Simulation summary

Crystal, Case, Functional, Remark, Result
polar o-HfO₂ co-doped on the cation sublattice with Sc (12.5%) and W (6.25%), "fully relaxed at zero stress, one Hf₂₆Sc₄W₂O₆₄ special quasirandom structure, uniform switching path that exchanges the polar and spacer layers", r²SCAN+rVV10, not checked against measurements; another path to the same state is lower, switching barrier 57.5 meV per formula unit
polar orthorhombic ZrO₂ (space group 29) with cation-site La at 6.25% and compensating O vacancies on 1.56% of the O sublattice, "(001)-oriented film at -1% epitaxial strain, biaxial, one Zr₃₀La₂O₆₃ special quasirandom structure, uniform switching in which polar layers become spacers and vice versa", r²SCAN+rVV10, not checked against measurements, "switching barrier 39.7 meV per formula unit; energy of the reversed state relative to the start, with the dopants left in place 33.4 meV per formula unit; spontaneous polarization (half the charge switched along c) 47.4 μC/cm²"
wz-ZnO with a cation-site Ca concentration of 25%, "(0001) film, +2% biaxial strain, Zn₃₆Ca₁₂O₄₈ SQS cell, homogeneous polarization switching via the h-BN-like structure", PBEsol, not checked against measurements, "switching barrier 99.4 meV per formula unit; energy of the reversed state relative to the start, with the dopants left in place 3.9 meV per formula unit; spontaneous polarization (half the charge switched along c) 61.5 μC/cm²"
"ZrO₂ (polar orthorhombic, No. 29) doped with La on 6.25% of cation sites and Cl on 3.12% of anion sites", "stress-free, single Zr₃₀La₂O₆₂Cl₂ special quasirandom structure, collective polarization reversal through the nonpolar tetragonal intermediate", r²SCAN, not checked against measurements, "switching barrier 67.9 meV per formula unit; energy of the reversed state relative to the start, with the dopants left in place 28.6 meV per formula unit; spontaneous polarization (half the charge switched along c) 48.5 μC/cm²"
polar o-ZrO₂ co-doped on the cation sublattice with Ge (6.25%) and Ti (6.25%), "stress-free, single Zr₂₈Ge₂Ti₂O₆₄ special quasirandom structure, collective polarization reversal through the nonpolar tetragonal intermediate", HSE06 on r²SCAN+rVV10 geometries, not checked against measurements; the polar phase is strongly distorted, switching barrier 24.6 meV per formula unit
polar orthorhombic HfO₂ (space group 29) with cation-site Y at 6.25% and compensating O vacancies on 1.56% of the O sublattice, "ε = +2% (biaxial), (001) film, Hf₃₀Y₂O₆₃ SQS supercell, uniform P reversal, oxygen moving across the cation planes via a Pbcm structure", HSE06 on r²SCAN+rVV10 geometries, not checked against measurements, switching barrier 202.3 meV per formula unit
polar orthorhombic (Pca21) HfO2 with N on 1.56% of the anion sites and F on 1.56% of the anion sites, "stress-free, Hf32O62NF cell, uniform polarization reversal with the polar and spacer layers swapping roles", LDA, not checked against measurements; another path to the same state is lower, switching barrier 142.9 meV per formula unit
polar o-ZrO₂ co-doped on the cation sublattice with Al (6.25%) and Ta (6.25%), "(001)-oriented film at -2% epitaxial strain, biaxial, one Zr₂₈Al₂Ta₂O₆₄ special quasirandom structure, uniform switching in which polar layers become spacers and vice versa", HSE06 on r²SCAN+rVV10 geometries, not checked against measurements, switching barrier 44.5 meV per formula unit
wurtzite GaN with Mg on 8.33% of the cation sites and Zr on 8.33% of the cation sites, "(0001) film at 0% biaxial strain, one quasi-random Ga40Mg4Zr4N48 cell, uniform polarization reversal through the layered hexagonal structure", r²SCAN, not checked against measurements, "switching barrier 430.6 meV per formula unit; energy of the reversed state relative to the start, with the dopants left in place 3.0 meV per formula unit; spontaneous polarization (half the charge switched along c) 125.5 μC/cm²"
wurtzite-structure GaN containing 8.33 at.% zinc and 8.33 at.% zirconium relative to total cations, "(0001) film, 0% biaxial strain, Ga₄₀Zn₄Zr₄N₄₈ SQS cell, homogeneous polarization switching via the h-BN-like structure", r²SCAN+rVV10, not checked against measurements, "switching barrier 446.8 meV per formula unit; energy of the reversed state relative to the start, with the dopants left in place 0.3 meV per formula unit; spontaneous polarization (half the charge switched along c) 126.7 μC/cm²"
wurtzite-structure Al₀.₇₅Sc₀.₂₅N containing 2.08 at.% magnesium and 2.08 at.% hafnium relative to total cations, "σ = 0, Al₃₄Sc₁₂HfMgN₄₈ SQS (one configuration), homogeneous P reversal, wurtzite → h-BN-like → inverted wurtzite", PBEsol, not checked against measurements, "switching barrier 75.6 meV per formula unit; energy of the reversed state relative to the start, with the dopants left in place 6.2 meV per formula unit; spontaneous polarization (half the charge switched along c) 113.5 μC/cm²"